At the r2SCAN+D3(BJ) level, AsOF in Pnma shows a formation energy of -1.69 eV/atom.
At the SevenNet-l3i5 (machine-learned potential) level, orthorhombic Al4ZrHfO10 in Amm2, No. 38 shows a formation energy of -3.10 eV/atom.
According to r2SCAN, MgCdSe2 in P3m1 has a formation energy of -1.11 eV/atom.
At the LDA level, tetragonal Nb5Ru in P4/mmm, No. 123 (remark: doubtful: it includes the strain energy of another functional's geometry) shows a formation energy of -0.11 eV/atom.
At the r2SCAN+rVV10 level, trigonal TiV3Pb2Ge2 in P3m1, No. 156 shows a formation energy of 0.06 eV/atom.
At the r2SCAN level, monoclinic Mg2ZnSn3O6 in Cm, No. 8 shows a formation energy of -1.85 eV/atom.
According to r2SCAN, trigonal Al6N3PAs2 in P3m1, No. 156 has a formation energy of -0.74 eV/atom.
At the PBEsol level, tetragonal MnFe2PtNi2 in P4mm, No. 99 (remark: doubtful) shows a formation energy of -0.05 eV/atom.
According to GAM, rhombohedral Mo7Co6 in R-3m, No. 166 has a formation energy of 0.13 eV/atom.
According to revTPSS, tetragonal Ba2AuAg3Pb4 in P-4m2, No. 115 (remark: doubtful: it includes the strain energy of another functional's geometry) has a formation energy of -0.27 eV/atom.
At the LDA level, Ag2PdHg2Cl8 in C2/m (remark: doubtful: it includes the strain energy of another functional's geometry) shows a formation energy of -0.71 eV/atom.
According to WC, rhombohedral PbGeS2O8 in R-3m, No. 166 (remark: doubtful: it includes the strain energy of another functional's geometry) has a formation energy of -1.32 eV/atom.
At the PET-OMAD-S (machine-learned potential) level, tetragonal Ta4V3W in P4/mmm, No. 123 shows a formation energy of 0.00 eV/atom.
According to SevenNet-0 (machine-learned potential), NaNdSe2 in R-3m has a formation energy of -1.70 eV/atom.
According to r2SCAN, CsMnF6 in R-3m has a formation energy of -2.51 eV/atom.
According to r2SCAN, rhombohedral ordered Cd0.8Zn0.2S in R3m, No. 160 has a formation energy of -0.81 eV/atom.